[r²SCAN+rVV10] RbCu2IBr2 [No. 11]: average QTAIM charge of Rb = 0.85 e, average QTAIM charge of Cu = 0.42 e, average QTAIM charge of I = -0.38 e, average QTAIM charge of Br = -0.65 e